Task: estimate the r²SCAN, from the optical spectrum result for CaRuGe (space group P4/nmm, no. 129).
Answer: plasma frequency of the Drude term 2.21 eV

Task: estimate the r²SCAN, from the optical spectrum result for TaWS4 (space group P-6m2).
Answer: plasma frequency of the Drude term 2.31 eV

Q: What does r²SCAN, from the optical spectrum give for CaMg4Ir (space group Cmcm, no. 63)?
A: The plasma frequency of the Drude term is 4.08 eV.

Q: What does r²SCAN, from the optical spectrum give for Zr3O2 (space group R-3c, no. 167)?
A: The plasma frequency of the Drude term is 1.63 eV.

Q: What does r²SCAN, from the optical spectrum give for half-Heusler MnPtSn (space group F-43m)?
A: The plasma frequency of the Drude term is 6.36 eV.

Q: What does r²SCAN, from the optical spectrum give for Hf5C4N (space group C2/m, no. 12)?
A: The plasma frequency of the Drude term is 4.86 eV.

Q: What does r²SCAN, from the optical spectrum give for TiNb5C5 (space group C2/m, no. 12)?
A: The plasma frequency of the Drude term is 3.62 eV.

Task: estimate the r²SCAN, from the optical spectrum result for NpSb (space group P4/mmm, no. 123).
Answer: plasma frequency of the Drude term 4.33 eV

Q: What does r²SCAN, from the optical spectrum give for Hf3As2 (space group Pnma, no. 62)?
A: The plasma frequency of the Drude term is 2.29 eV.

Q: What does r²SCAN, from the optical spectrum give for La4ZnTe3 (space group Cmmm)?
A: The plasma frequency of the Drude term is 2.02 eV.

Q: What does r²SCAN, from the optical spectrum give for Zr2Se3 (space group C2/m, no. 12) (wavelength: 633, thickness: 10)?
A: The plasma frequency of the Drude term is 3.72 eV.

Task: estimate the r²SCAN, from the optical spectrum result for Sc2In2S (space group R-3m, no. 166).
Answer: plasma frequency of the Drude term 4.46 eV